Calculated properties

Crystal & Symmetry & Case & Theory & Calculated band gap [eV] \\
\hline
Nb₃TeI₇ & P3m1 & isolated sheet, 2L & HSE06+D3(BJ) & 0.76 \\